- gaseous (diethylamino)silane (SiH3(NEt2)), Si atom (bonded to 3 H and N), free molecule: r2SCAN ΔSCF on r2SCAN+rVV10 geometries core-level Si 2p3/2 binding energy (from the vacuum level, calibrated to one measured line) 106.55 eV, core-level Si 2p3/2 binding-energy shift (relative to Si bonded to 4 H in gaseous SiH4) -0.55 eV, initial-state part of the Si 2p3/2 shift (relative to Si bonded to 4 H in gaseous SiH4) -0.17 eV, final-state (screening) part of the Si 2p3/2 shift (relative to Si bonded to 4 H in gaseous SiH4) -0.38 eV
- Mo(C<sub>2</sub>H<sub>4</sub>)Cl<sub>3</sub>* dissociation into MoCl<sub>3</sub>* and C<sub>2</sub>H<sub>4</sub>* on Mo(110): rev-vdW-DF2 (remark: further bonds break past the saddle) Mo-C distance in the transition state (breaking bond) 3.25 Å, magnitude of the transition state's imaginary frequency (rigid slab) 58 cm-1, net Bader charge on the adsorbate in the transition state -1.89 e, zero-point correction to the forward barrier -0.01 eV
- (0001)-oriented α-Al<sub>2</sub>O<sub>3</sub> with its surface hydroxylated to 15.3 bridging OH per nm², O atom (in C2H6AlO; bonded to H and Al; accepting an H bond from O) of the adsorbed product of the step O-AlEt2* + H2O → O-AlEt(OH)* + C2H6 (earlier: AlEt3 monomer binds at O-H and loses Et as C2H6), coverage 0.73 × 10¹⁴ cm⁻²: HSE06 ΔSCF on r2SCAN+rVV10 geometries (remark: its lab check passed, but had no case like this; the product may have lower forms) core-level O 1s binding energy (from the vacuum level of the adsorbate-free surface, calibrated to one measured line) 535.81 eV, core-level O 1s binding-energy shift (relative to the substrate's own line) 1.65 eV
- (010)-oriented 180° domain boundary in polar orthorhombic HfO<sub>2</sub>, space group Pca2_1, tetragonal pattern retained, half-cell shift of the polar layers, ε<sub>a</sub> = 0% and ε<sub>b</sub> = +1.5% normal to the polar axis: DFT (r2SCAN) (remark: not checked against measurements) wall energy 344.5 mJ/m², barrier for the whole wall to move one step (with oxygen staying in its cation tetrahedron) 38.4 mJ/m², change in polarization across the wall (with oxygen staying in its cation tetrahedron) 99.7 μC/cm²
- a Si dangling bond (backed by three O) near the interface of SiO2 on Si(001) (model 4), 3.8 Å into the amorphous SiO2 from interface 1, total charge 0, reaction: Si• + H2 → Si-H + H: hybrid DFT (HSE06) (remark: one path at one site in one model; this method missed its lab check) forward barrier 0.41 eV, reverse barrier 0.16 eV, reaction energy (final less initial state) 0.24 eV
- the gas-phase reaction [GaCl2(NEtMe)]2 → 2 GaCl2(NEtMe): CCSD(T)//PBE0-D3(BJ) (remark: not checked against measurements) dissociation enthalpy at 298 K 249.6 kJ/mol
- gaseous Ni(CO)3(N2), name: tricarbonyl(dinitrogen)nickel: B2GP-PLYP-D3(BJ)//ωB97X-D3(BJ) (remark: not checked against measurements; the double hybrid and the other functionals disagree) adiabatic ionization energy 9.84 eV
- pristine W(100), one impact of a neutral 8 eV He atom, incident along the normal, on a line that passes 0.46 Å from W at the top and 1.80 Å from W 1.5 Å below the top, slab at 0 K, at the moment of the greatest force on the projectile: RPBE on r2SCAN geometries (remark: not checked against measurements; one trajectory, not a mean) potential energy (relative to the slab at rest and the projectile far away) 7.50 eV
- excess Ta atom in non-crystalline Cu<sub>50</sub>Ta<sub>50</sub>, optimized from starting points in the largest free-volume pockets, avg. over sites: DFT (r2SCAN) (remark: a learned potential made the glass) Bader charge of Ta (at rest) 0.49 e, Bader volume of Ta (at rest) 16.4 Å³, magnetic moment of Ta (at rest) 0.0 μB, distance from Ta to its nearest atom (at rest) 2.55 Å
- α-quartz SiO2(10-10) with 7.6 vicinal silanols per nm², band of the torsion of OH bonded to Si (mixed with the motion of the slab's own bonds; skeletal bend at Si bonded to four O; 5 modes per cell), cell area 1.3 nm²: r2SCAN+rVV10 (remark: not checked against measurements; less sure, as it couples to atoms that were held) infrared intensity (per cell, field normal to the surface) 11 km/mol
- reaction Mo(N(CH3)2)4* → Mo(N(CH3)2)3* + N(CH3)2* on Si-terminated tetragonal MoSi2(112) precovered with 3.6 N(CH3)2 per nm², surface cell area 1.65 nm²: rev-vdW-DF2 (remark: DFT didn't follow the whole path) Mo-N distance in the transition state (breaking bond) 3.47 Å, magnitude of the transition state's imaginary frequency (rigid slab) 96 cm-1, net Bader charge on the adsorbate in the transition state -0.74 e, zero-point correction to the forward barrier 0.25 eV
- baddeleyite (ZrO<sub>2</sub>), interstitial tungsten, chemical potentials referenced to the elemental phases: hybrid DFT (HSE06) (remark: a lower state may be missing; a hybrid suits this metal reservoir poorly; not checked against measurements) formation energy with Fermi level at valence band top (charge +1) 2.44 eV, formation energy with Fermi level at valence band top (charge 0) 6.72 eV
- reaction Ru(CH3)Cp(CO)2* → Ru(CH3)(CO)2* + (Cp)* on Ru(0001): RPBE//rev-vdW-DF2 (remark: this method puts whole depositions too far uphill) reaction energy (each species adsorbed separately) -0.80 eV
- aqueous cleavage of the Si-O bond of Si(OSi(OH)3)2(OH)-OSi(OH)3 (a cluster model of SiO2) by HF2⁻, microsolvated by 3 extra waters, 1 mol/L etchant, associative route: r2SCAN-D4/SMD//B3LYP-D4 (remark: this method missed its lab check; the change with temperature is unreliable) log10 of the Eyring rate per bond in s⁻¹ (80 °C, 1 mol/L of etchant) 5.1
- Be-Ge co-doped wurtzite AlN with 8.33% Be and 8.33% Ge on the cation sites, fully relaxed Al<sub>40</sub>Be<sub>4</sub>Ge<sub>4</sub>N<sub>48</sub> supercell, one special quasi-random structure: r2SCAN+rVV10 (remark: the same calculation in HSE06 missed its lab check) calculated band gap (counting any defect levels) 3.9 eV
- amorphous ternary oxide containing indium and gallium in a mole ratio of 1 to 1, In atom (bonded to 6 O at 2.03 to 2.41 Å), no defects, quench #4: r2SCAN with semicore states (remark: such values missed their lab check, which had only other elements; a learned potential made the glass) quadrupole coupling C_Q of ¹¹⁵In -410 MHz
- wurtzite AlN with In on 25% of the cation sites, with the dopants confined to every second basal plane, stress-free, Al36In12N48 cell, lowest unconstrained path found for polarization reversal in 48 formula units: DFT (PBEsol) (remark: not checked against measurements) switching barrier 99.8 meV per formula unit
- a-InGaZnO<sub>4</sub> model prepared by cooling at 3 K/ps, O atom (bonded to 2 In and 1 Ga; 2.93 Å from the defect) at an O vacancy (charge 0; the missing O was bonded to 2 In and 1 Ga; nearest metals Ga at 1.5 Å, In at 1.8 Å, In at 2.4 Å, Zn at 3.2 Å and Zn at 3.2 Å): LAK on r2SCAN geometries (remark: such values missed their lab check; a learned potential made the glass) quadrupole coupling C_Q of ¹⁷O 3.53 MHz
- amorphous oxide with a metal composition of In:Ga:Zn = 1:3:2, O atom (neighbours Ga at 1.92 Å (which has 4 O), Zn at 2.00 Å (4 O), In at 2.17 Å (4 O), Zn at 2.19 Å (4 O); 3.05 Å from the defect) at an O vacancy (charge +1; the missing O was bonded to 2 In and 1 Ga; nearest metals In at 1.6 Å, In at 2.3 Å, Ga at 2.8 Å, Zn at 3.3 Å and Ga at 3.4 Å): HSE06 on r2SCAN geometries (remark: a learned potential made the glass; this form is never the stable one in HSE06) net s spin on the atom (in its PAW sphere) 0.005 electrons, net p spin on the atom (in its PAW sphere) 0.032 electrons
- thermal ALD of NiSi<sub>2</sub> on Si-terminated NiSi<sub>2</sub>(111) using Ni(acac)2 followed by SiH<sub>3</sub>CH<sub>3</sub>, doses: 10 Pa for 2 s then 100 Pa for 10 s, with 5 s purges, acac: acetylacetonate: a mean-field microkinetic model on rev-vdW-DF2 (worse than guessing on published processes) (remark: this model missed its lab check; the model has no sink for the precursor's carbon, so any that stays limits growth; saturation is unsure, as dense layers rebuild the surface; no growth of NiSi2, with solid SiO2 favoured; that may be false, as this functional puts deposition too far uphill) net Ni growth per cycle (200 °C) 0.00 atoms/nm², net Si growth per cycle (200 °C) 0.00 atoms/nm², net Ni growth per cycle (400 °C) 0.00 atoms/nm², net Si growth per cycle (400 °C) 0.00 atoms/nm²
- diamond cubic Si, complex formed by interstitial hydrogen and platinum on a lattice site, spin state with total moment 1 μB for defect charge 0 and 0 μB for defect charge -1: DFT (r2SCAN) (remark: the spin is unsure; this method missed its lab check) transition level above valence band (0/-1) 0.54 eV, transition level below conduction band (0/-1) 0.24 eV
- extra lithium atom in compacted amorphous SiO<sub>2</sub>, charge state 0, averaged over the lowest-energy site in each cell: PBEsol on r2SCAN geometries (remark: not checked against measurements; the glass is a bond-switching model; charge or spin leaves the guest in some cells) solution energy (against bulk Li) 0.24 eV, solution energy (against a free Li atom) -1.44 eV
- gas-phase dissociation Sn(OMe)2⁺ (rearranged) → Sn(OMe) + OCH3⁺ (rearranged): ωB97M-V//ωB97X-D3(BJ) (remark: not checked against measurements) dissociation energy at 0 K 2.30 eV
- β-Ga2O3 (C2/m), C on O's site next to N on O's site, charge 0, spin 1/2, on the O site with 3 Ga at a mean 1.87 Å and the O site with 3 Ga at a mean 1.87 Å, about Cs symmetry: hybrid DFT (HSE06) (remark: this charge is never the stable one) net spin on all the C atoms 0.50 electrons, net spin on all the Ga atoms 0.20 electrons, net spin on all the N atoms 0.14 electrons, net spin on all the O atoms 0.16 electrons